Simulation summary

Formula & Space group & Case & Method & Remark & Result \\
\hline
amorphous InGaZnO4 of low density (5.53 g/cm³) & - & Zn atom (bonded to 4 O; 2.72 Å from the defect) at interstitial H (charge -1; as H on metal; nearest metals Zn at 1.8 Å, In at 1.9 Å, Ga at 2.6 Å, Zn at 2.7 Å and Ga at 3.4 Å) & LAK on r2SCAN geometries & such values missed their lab check; a learned potential made the glass; usually not the lowest form at this charge & quadrupole coupling C_Q of ⁶⁷Zn -12.4 MHz \\
CuAl2 & I4/mcm & interstitial S & PBEsol + defect scattering theory & not checked against measurements & residual resistivity in the dilute limit (averaged over directions) 12.2 μΩ cm per at.% \\
gas-phase reaction BiH2(NEtMe) → BiH3 + MeN=CHMe & - & - & CCSD(T)//PBE0-D3(BJ) & not checked against measurements & activation enthalpy at 298 K (one step) 249.7 kJ/mol \\
amorphous In-Ga-Zn-O (In:Ga:Zn = 1:3:2) & - & O atom (bonded to 1 In and 2 Ga; 3.17 Å from the defect) at interstitial H (charge -1; as H on metal; nearest metals Zn at 1.7 Å, In at 1.8 Å, Ga at 2.8 Å, In at 3.2 Å and Zn at 3.2 Å) & LAK on r2SCAN geometries & such values missed their lab check; a learned potential made the glass; the structure isn't a minimum in HSE06; usually not the lowest form at this charge & quadrupole coupling C_Q of ¹⁷O 5.03 MHz \\
amorphous In-Ga oxide (In:Ga = 3:1) & - & In atom (bonded to 5 O at 2.08 to 2.55 Å), defect-free, quenched sample 1 & LAK on r2SCAN geometries & such values missed their lab check, which had only other elements; a learned potential made the glass & quadrupole coupling C_Q of ¹¹⁵In -284 MHz \\
the gas-phase dissociation SiEt2Cl2 → SiEt2Cl + Cl & - & - & PBE0-D3(BJ)//ωB97X-D3(BJ) & not checked against measurements & bond dissociation energy at 0 K 4.85 eV \\
amorphous In-Ga-Zn oxide (In:Ga:Zn = 2:1:1) & - & In atom (bonded to 6 O at 2.09 to 2.61 Å), defect-free, quenched sample 2 & HSE06 on r2SCAN geometries & such values missed their lab check, which had only other elements; a learned potential made the glass & quadrupole coupling C_Q of ¹¹⁵In 166 MHz \\
O⁻ formation from gaseous OsOF by electron-induced ion-pair dissociation, leaving OsF⁺ & - & - & r2SCAN-D4//ωB97X-D3(BJ) & not checked against measurements & thermochemical threshold energy at 0 K 13.43 eV \\
fluorine at the (11$\bar{2}$1)[1$\bar{1}$00] symmetric tilt grain boundary in hcp ruthenium & - & one solute atom per 0.84 nm² & DFT (PBEsol) & the same calculation in r2SCAN missed its lab check & segregation energy from a substitutional site in bulk Ru (negative if bound) (most stable site) -1.16 eV \\
gallium(III) nitride & - & niobium substitutional on gallium, charge +2, no free-carrier scattering, 1e20 defects/cm³, averaged over directions & HSE06 (partly with r2SCAN force constants) + T-matrix and Boltzmann transport & the same calculation in r2SCAN missed its lab check on dopants that give free carriers; the defect's scattering is probably a little low; from a small supercell, whose images affect the defect strongly & reduction of the lattice thermal conductivity at 300 K 35 %; added thermal resistivity at 300 K 2.3 m K/kW \\
titanium trialuminide & No. 139 & chemical (antisite) disorder, D022 structure, long-range order parameter 0.00, where 1 is ordered and 0 random & DFT (PBEsol) & a cell changed shape, which a film might not allow & density 3.34 g/cm³; volume change from the perfect crystal with as many sites (uncertain by 0.5 points or more) 2.9 % \\
β-Si$_3$N$_4$ (0001) surface without adsorbates & - & N atom (in C3H8N; bonded to 2 C, and to Si of the surface) of the adsorbed product of the step Hf(NEtMe)4 → Hf(NEtMe)3* + NEtMe*, coverage 0.67 per nm² & PBEsol ΔSCF on r2SCAN+rVV10 geometries & not checked against measurements; the surface is metastable, as it has a lower form; the product may have lower forms & core-level N 1s binding-energy shift (relative to N bonded to 2 C and Hf in gaseous Hf(NEtMe)4) 0.65 eV \\